Simulation summary

Calculations on tetrakis(ethylmethylamido)hafnium adsorbed on non-crystalline HfO<sub>2</sub> with 6.7 surface OH groups per square nanometer (1.19 nm² cell) with ωB97M-V//r2SCAN+rVV10 (remark: not checked against measurements; a lower, reacted state exists; crowded by its periodic images; includes a rearrangement of the surface; one patch of a glass that a learned potential made) yield a molecular adsorption energy (negative if bound) of -2.36 eV.

With r2SCAN meta-GGA, we obtain for the substitutional Al-F pair (both on Cu sites) in Cu in Fm-3m, no. 225 (108-site supercell, 2.97 Å apart, on lattice sites 2.53 Å apart, sharing no host neighbours) (remark: this method missed its lab check on indium's pairs in Cu and Ag) a binding energy (positive if they attract) of 0.025 eV.

With harmonic transition-state theory on r2SCAN+rVV10//rev-vdW-DF2, we obtain for the elementary step AlHBr<sub>2</sub>* + * → AlBr<sub>2</sub>* + H* on W(110) (remark: the same calculation in rev-vdW-DF2 missed its lab check on barriers) a log10 of the forward rate constant in s⁻¹ (200 °C) of 11.8, a log10 of the forward rate constant in s⁻¹ (300 °C) of 12.1, a log10 of the forward rate constant in s⁻¹ (400 °C) of 12.3 and a log10 of the reaction probability per collision from the gas (300 °C) of 0.0.

With RPBE//r2SCAN+rVV10, we obtain for the etch step (*Si)2(*SiH)Si(OH) + HF(g) + H2O(g) → (*Si)2SiF(OH) + *SiH2 + H2O(g) (HF breaking the Si-Si dimer bond, with H2O as the proton's relay) on Si(100)-(2×1), with one OH and one H on each dimer, and every OH on the same side of the row (1.18 nm² cell) (remark: not checked against measurements) a co-adsorption energy of both molecules before reaction (negative if bound) of -0.63 eV and a reaction energy (from the separated reactants to the separated products) of -0.83 eV.